DFT results

ZrMn₂Ge₂ in I4/mmm, No. 139 by r2SCAN => number of electrons in occupied 4p states per Ge atom 3.1, normalized first moment of the occupied Ge 4p projected density of states about EF -3.84 eV
Cs₂Cu₂VTe₄ in C222, No. 21 by HSE06 => theoretical band gap 0.37 eV
HfRhAu₂ in Pmmn, No. 59 by r2SCAN => reflectance trough wavelength 540 nm, reflectance at the local minimum of the reflection spectrum 46 %
Ba₃Th₂UN₆ in C2/m, No. 12 by r2SCAN => number of electrons in occupied 6d states per U atom 1.9, normalized first moment of the occupied U 6d projected density of states about EF -3.30 eV, number of electrons in occupied 5f states per U atom 2.6, normalized first moment of the occupied U 5f projected density of states about EF -1.65 eV, number of electrons in occupied 2p states per N atom 4.1, normalized first moment of the occupied N 2p projected density of states about EF -2.71 eV
CrAmO₆ in C2, No. 5 by r2SCAN+rVV10 => shortest Cr–O bond length 1.64 angstrom, shortest Am–O bond length 1.73 angstrom
La₂V₂N₅ in C2/m, No. 12 by r2SCAN => number of electrons in occupied 2p states per N atom 4.0, normalized first moment of the occupied N 2p projected density of states about EF -3.90 eV
AuBi₂Sb₂ in C2/m, No. 12 by r2SCAN+rVV10 => D(EF) 0.48 per eV per atom
SrPtAg in P2₁/c, No. 14 by r2SCAN => ΔEf -0.57 eV atom⁻¹
Hf₅Pd₉P₇ in Amm2, No. 38 by r2SCAN => number of electrons in occupied 5d states per Hf atom 3.1, normalized first moment of the occupied Hf 5d projected density of states about EF -3.48 eV, number of electrons in occupied 4d states per Pd atom 9.2, normalized first moment of the occupied Pd 4d projected density of states about EF -3.73 eV, number of electrons in occupied 3p states per P atom 3.7, normalized first moment of the occupied P 3p projected density of states about EF -4.80 eV
HfMnP in Pnma by r2SCAN => bandwidth of spin-wave excitations 379 meV
KBCl₄ in P2₁/m, No. 11 by HSE06 => theoretical minimum vertical gap between the valence and conduction bands 7.59 eV, theoretical band gap with SOC 7.33 eV
TlFeCrF₆ in Cc, No. 9 by r2SCAN+U => CBM effective mass 6.20 mₑ
Cr₂(PO₄)Br in P2₁/c, No. 14 by r2SCAN+U => bulk-to-shear modulus ratio 1.89, longitudinal acoustic velocity 5.45 km s⁻¹, S-wave velocity VS 3.04 km s⁻¹, Debye-averaged speed of sound 3.38 km s⁻¹, Debye temperature 413 K, minimum lattice contribution to the thermal conductivity 1.1 W m-1 K-1
CuSeO₃ in P-1, No. 2 by r2SCAN => shortest Se–O bond length 1.67 angstrom, shortest Cu–O bond length 1.91 angstrom
C₁₄H₂₀N₂O₄ in C2/c, No. 15 by r2SCAN+rVV10 => number of electrons in occupied 2p states per C atom 2.7, band center ε_2p − E_VBM of occupied C states -5.12 eV, number of electrons in occupied 1s states per H atom 0.6, band center ε_1s − E_VBM of occupied H states -5.28 eV, number of electrons in occupied 2p states per O atom 4.6, band center ε_2p − E_VBM of occupied O states -3.03 eV
Li4Ni3Co3Sn2O16 in Cm by r2SCAN+U => ΔEf -1.51 eV atom⁻¹
U₂(PO₄)₃ in Cc, No. 9 by r2SCAN+U => density-of-states mass of conduction electrons 10 mₑ, electron effective density of states (Nc) at 300 K 7.9e+20 cm^-3, energy offset of the next same-spin conduction band 0.00 eV, energy separation to the opposite-spin conduction band minimum 0.26 eV, hole effective mass 21 mₑ, density-of-states mass md* for holes 7.0 mₑ
Ca₂Ir₄Ga₃Sn in P-4m2, No. 115 by r2SCAN => theoretical band gap with SOC 0.00 eV
Na₂MgSn₂Se₆ in C2/m, No. 12 by r2SCAN+rVV10 shifted to the HSE06 gap => theoretical excess of the optical onset over the energy gap 0.44 eV, direct absorption edge (α = 10 μm⁻¹) 2.66 eV, direct absorption coefficient at 589 nm 2.1 per μm, ideal solar cell efficiency η (thickness L = 0.5 μm, direct absorption) 16.6 %
HfCoBC in P4/nmm, No. 129 by r2SCAN => Hf 5d projected DOS at the Fermi level (states/eV per Hf atom) 0.14, Co 3d projected DOS at the Fermi level (states/eV per Co atom) 0.68, B 2p projected DOS at the Fermi level (states/eV per B atom) 0.037, C 2p projected DOS at the Fermi level (states/eV per C atom) 0.056
HgGa₂SeS₃ in P1, No. 1 by r2SCAN shifted to the HSE06 gap => long-wavelength index of refraction 2.50, high-frequency relative permittivity 6.25, refractive index n (λ = 589 nm) 2.70, birefringence in the long-wavelength limit 0.063, Δn at 589 nm 0.090, direct absorption edge (α = 1 μm⁻¹) 2.46 eV
Mg₁₇Ga₁₂ in I-43m, No. 217 by r2SCAN => ε″ (interband, 0.5 eV) 201, ε″ (interband, 0.75 eV) 135, ε″ (interband, 1 eV) 95, ε″ (interband, 1.25 eV) 64, ε″ (interband, 1.5 eV) 55, ε″ (interband, 2 eV) 29
RbAg₂TaTe₄ in Ama2, No. 40 by r2SCAN+rVV10 => ΔEf -0.48 eV atom⁻¹
Y3Rh5Si2 in P4/mbm by r2SCAN => Y 4d projected DOS at the Fermi level (states/eV per Y atom) 0.23, Rh 4d projected DOS at the Fermi level (states/eV per Rh atom) 0.22, Si 3p projected DOS at the Fermi level (states/eV per Si atom) 0.16
Au₅In₂ in C2/m, No. 12 by r2SCAN => theoretical band gap with SOC 0.00 eV
ScZrCu in Fmmm, No. 69 by r2SCAN => number of electrons in occupied 3d states per Sc atom 1.8, normalized first moment of the occupied Sc 3d projected density of states about EF -1.45 eV, number of electrons in occupied 4d states per Zr atom 3.4, normalized first moment of the occupied Zr 4d projected density of states about EF -1.28 eV, number of electrons in occupied 3d states per Cu atom 9.7, normalized first moment of the occupied Cu 3d projected density of states about EF -3.48 eV
Ta₄Nb₄Ru in I4/mmm, No. 139 by r2SCAN => average interband contribution to Im(ε) in the 800–2500 nm range 42
LuFe₆Ge₆ in P6/mmm, No. 191 by r2SCAN => average interband contribution to Im(ε) in the 800–2500 nm range 36
Mo₂Ru₅AlB₂ in P4/mbm, No. 127 by r2SCAN => Mo 4d projected DOS at the Fermi level (states/eV per Mo atom) 0.48, Ru 4d projected DOS at the Fermi level (states/eV per Ru atom) 0.22, Al 3p projected DOS at the Fermi level (states/eV per Al atom) 0.055, B 2p projected DOS at the Fermi level (states/eV per B atom) 0.045
Tb₃Al in Pm-3m, No. 221 by r2SCAN => reflectance trough wavelength 400 nm, reflectance at the local minimum of the reflection spectrum 43 %
Ca₃Pd₆Bi₅ in Immm, No. 71 by r2SCAN => resistivity–mean free path product along the worst axis 26.7 ×10⁻¹⁶ Ω m²
BaCaAgAu in Amm2 by r2SCAN => number of electrons in occupied 5p states per Ba atom 6.0, normalized first moment of the occupied Ba 5p projected density of states about EF -14.17 eV, number of electrons in occupied 4d states per Ag atom 9.9, normalized first moment of the occupied Ag 4d projected density of states about EF -5.22 eV, number of electrons in occupied 5d states per Au atom 9.8, normalized first moment of the occupied Au 5d projected density of states about EF -4.59 eV